Formula; Method; Remark; Reaction energy for separately adsorbed reactants and products [eV]
reaction Mo(CH2CHCH2)(Cp)* → Mo(CH2CHCH2)* + (Cp)* on Mo(110); rev-vdW-DF2; this method puts whole depositions too far uphill; -0.17
the reaction N2H4* → 2 NH2* on Ru(10-11); RPBE//rev-vdW-DF2; not checked against measurements; -2.00